Simulation summary

crystal  system  theory  remark  result
aqueous equilibrium [VO3(OH)]²⁻ ⇌ [VO4]³⁻ + H⁺  -  LC-ωPBE-D3(BJ)/SMD//B3LYP-D4 with no outer waters and a literature proton hydration energy  the same calculation in ωB97M-V/SMD missed its lab check; the method's mean absolute error on like measurements is 4.1 log units  pKa value at 25 °C 27.1
dissociation of [CdF(H2O)5]⁺ into [CdF(OH)(H2O)3], H2O and H⁺ in water  -  PBE0-D3(BJ)/SMD//B3LYP-D4 with no outer waters and a literature proton hydration energy  the same calculation in ωB97M-V/SMD missed its lab check; the method's mean absolute error on like measurements is 4.1 log units; a structure keeps a stray imaginary mode  pKa value at 25 °C 11.6
solution-phase equilibrium [P(OH)4]⁺ ⇄ [PO(OH)3] + H⁺ (solvent: water)  -  ωB97M-V/SMD//B3LYP-D4 with 12 explicit outer waters plus a DLPNO-CCSD(T) correction found without them  the same calculation in ωB97M-V/SMD missed its lab check; the method's mean absolute error on like measurements is 1.9 log units; a structure keeps a stray imaginary mode; a species often fell apart among outer waters  pKa value at 25 °C -0.3
the aqueous equilibrium [Ge(C2O4)(OH)3(H2O)]⁻ ⇌ [Ge(C2O4)(OH)4]²⁻ + H⁺  ligand, in any protonation state: oxalate  r2SCAN-D4/SMD//B3LYP-D4 with 12 explicit outer waters  the same calculation in ωB97M-V/SMD missed its lab check; the method's mean absolute error on like measurements is 2.6 log units  pKa value at 25 °C 5.4
acid–base equilibrium [Mn(OH)(H2O)5]²⁺ ⇌ H⁺ + [Mn(OH)2(H2O)4]⁺ in aqueous medium  -  r2SCAN-D4/SMD//B3LYP-D4 with no outer waters and a literature proton hydration energy  the same calculation in ωB97M-V/SMD missed its lab check; the method's mean absolute error on like measurements is 4.0 log units  pKa value at 25 °C -1.3
formation of the [SnCl3(OH)2(H2O)]⁻ anion by H⁺ release from aqueous [SnCl3(OH)(H2O)2]  -  LC-ωPBE-D3(BJ)/SMD//B3LYP-D4 with no outer waters and a literature proton hydration energy  the same calculation in ωB97M-V/SMD missed its lab check; the method's mean absolute error on like measurements is 4.1 log units  pKa value at 25 °C 2.7
acid dissociation [Co(NH3)3(H2O)3]²⁺ ⇌ [Co(NH3)3(OH)]⁺ + 2 H2O + H⁺ in water  -  r2SCAN-D4/SMD//B3LYP-D4 with 12 explicit outer waters  the same calculation in ωB97M-V/SMD missed its lab check; the method's mean absolute error on like measurements is 2.6 log units  pKa value at 25 °C 9.6
acid–base equilibrium [ScF(H2O)5]²⁺ ⇌ H⁺ + [ScF(OH)(H2O)4]⁺ in aqueous medium  -  DLPNO-CCSD(T)/CBS//B3LYP-D4 plus ωB97M-V/SMD solvation with no outer waters and a literature proton hydration energy  the same calculation in ωB97M-V/SMD missed its lab check; the method's mean absolute error on like measurements is 4.4 log units  pKa value at 25 °C 3.6
acid–base equilibrium [Mg(NH3)(H2O)5]²⁺ ⇌ H⁺ + [Mg(NH3)(OH)(H2O)4]⁺ in aqueous medium  -  LC-ωPBE-D3(BJ)/SMD//B3LYP-D4 with no outer waters and a literature proton hydration energy  the same calculation in ωB97M-V/SMD missed its lab check; the method's mean absolute error on like measurements is 4.1 log units  pKa value at 25 °C 13.4
the aqueous equilibrium [CrO3(OH)]⁻ ⇌ [CrO4]²⁻ + H⁺  -  ωB97M-V/SMD//B3LYP-D4 with no outer waters and a literature proton hydration energy  this method missed its lab check; the method's mean absolute error on like measurements is 4.1 log units  pKa value at 25 °C 10.0; standard reaction Gibbs energy at 25 °C 56.9 kJ/mol
the aqueous equilibrium [Fe(C3H4N2)(H2O)5]³⁺ ⇌ [Fe(C3H4N2)(OH)(H2O)4]²⁺ + H⁺  ligand, in any protonation state: pyrazole  ωB97M-V/C-PCM//B3LYP-D4 with no outer waters and a literature proton hydration energy  the same calculation in ωB97M-V/SMD missed its lab check  pKa value at 25 °C -13.7
the aqueous equilibrium C3H8NO2S⁺ ⇌ C3H7NO2S + H⁺  ligand, in any protonation state: L-cysteinate  LC-ωPBE-D3(BJ)/SMD//B3LYP-D4 with no outer waters and a literature proton hydration energy  the same calculation in ωB97M-V/SMD missed its lab check; the method's mean absolute error on like measurements is 3.8 log units  pKa value at 25 °C 2.3
the aqueous equilibrium [Hf(H2O)8]⁴⁺ ⇌ [Hf(OH)(H2O)7]³⁺ + H⁺  -  ωB97M-V/C-PCM//B3LYP-D4 with no outer waters and a literature proton hydration energy  the same calculation in ωB97M-V/SMD missed its lab check  pKa value at 25 °C -17.8
solution-phase equilibrium [Fe(C2O4)(H2O)4]⁺ ⇄ [Fe(C2O4)(OH)(H2O)3] + H⁺ (solvent: water)  ligand, in any protonation state: oxalate  ωB97M-V/SMD//B3LYP-D4 with no outer waters and a literature proton hydration energy  this method missed its lab check; the method's mean absolute error on like measurements is 4.1 log units  pKa value at 25 °C -2.1; standard reaction Gibbs energy at 25 °C -12.2 kJ/mol
aqueous equilibrium [Bi(C3H4N2)(H2O)7]³⁺ ⇌ [Bi(C3H4N2)(OH)(H2O)4]²⁺ + 2 H2O + H⁺  ligand, in any protonation state: pyrazole  ωB97M-V/SMD//B3LYP-D4 with no outer waters and a literature proton hydration energy  this method missed its lab check; the method's mean absolute error on like measurements is 4.1 log units  pKa value at 25 °C -4.2; standard reaction Gibbs energy at 25 °C -24.0 kJ/mol
the aqueous equilibrium [NbOF4(H2O)]⁻ ⇌ [NbOF4(OH)]²⁻ + H⁺  -  ωB97M-V/SMD//B3LYP-D4 with 12 explicit outer waters plus a DLPNO-CCSD(T) correction found without them  the same calculation in ωB97M-V/SMD missed its lab check; the method's mean absolute error on like measurements is 1.9 log units  pKa value at 25 °C 7.7
formation of the [Ru(OH)4(H2O)2]⁻ anion by H⁺ release from aqueous [Ru(OH)3(H2O)3]  -  PBE0-D3(BJ)/SMD//B3LYP-D4 with 12 explicit outer waters  the same calculation in ωB97M-V/SMD missed its lab check; the method's mean absolute error on like measurements is 2.2 log units  pKa value at 25 °C 7.1
the aqueous equilibrium [VOF2(H2O)3]⁺ ⇌ [VOF2(OH)(H2O)2] + H⁺  -  ωB97M-V/SMD//B3LYP-D4 with 12 explicit outer waters plus a DLPNO-CCSD(T) correction found without them  the same calculation in ωB97M-V/SMD missed its lab check; the method's mean absolute error on like measurements is 1.9 log units; a species may have a lower form  pKa value at 25 °C 0.4
aqueous-phase deprotonation step [Y(OH)3(H2O)4] → [Y(OH)4(H2O)2]⁻ + H2O + H⁺  -  ωB97M-V/SMD//B3LYP-D4 with no outer waters and a literature proton hydration energy  this method missed its lab check; the method's mean absolute error on like measurements is 4.1 log units  pKa value at 25 °C 11.5; standard reaction Gibbs energy at 25 °C 65.5 kJ/mol
acid–base equilibrium [Co(HO2)(H2O)5]²⁺ ⇌ H⁺ + [Co(O2)(H2O)5]⁺ in aqueous medium  ligand, in any protonation state: peroxide  PBE0-D3(BJ)/SMD//B3LYP-D4 with 12 explicit outer waters  the same calculation in ωB97M-V/SMD missed its lab check; the method's mean absolute error on like measurements is 2.2 log units; a ligand is largely a radical, so the oxidation state is only formal  pKa value at 25 °C -1.6
the aqueous equilibrium [ZrF2(OH)2(H2O)2] ⇌ [ZrF2(OH)3(H2O)]⁻ + H⁺  -  r2SCAN-D4/SMD//B3LYP-D4 with no outer waters and a literature proton hydration energy  the same calculation in ωB97M-V/SMD missed its lab check; the method's mean absolute error on like measurements is 4.0 log units  pKa value at 25 °C 8.5
acid–base equilibrium [Ru(NH3)(H2O)5]²⁺ ⇌ H⁺ + [Ru(NH3)(OH)(H2O)4]⁺ in aqueous medium  -  PBE0-D3(BJ)/SMD//B3LYP-D4 with 12 explicit outer waters  the same calculation in ωB97M-V/SMD missed its lab check; the method's mean absolute error on like measurements is 2.2 log units  pKa value at 25 °C 7.3
ionization of the monoanion [MoO2F3(H2O)]⁻ to the dianion [MoO2F3(OH)]²⁻ and H⁺ in aqueous media  -  PBE0-D3(BJ)/SMD//B3LYP-D4 with no outer waters and a literature proton hydration energy  the same calculation in ωB97M-V/SMD missed its lab check; the method's mean absolute error on like measurements is 4.1 log units  pKa value at 25 °C 11.8
acid dissociation equilibrium [Ir(NH3)(H2O)5]³⁺ ⇌ [Ir(NH3)(OH)(H2O)4]²⁺ + H⁺ in water  -  r2SCAN-D4/SMD//B3LYP-D4 with 12 explicit outer waters  the same calculation in ωB97M-V/SMD missed its lab check; the method's mean absolute error on like measurements is 2.6 log units  pKa value at 25 °C 2.1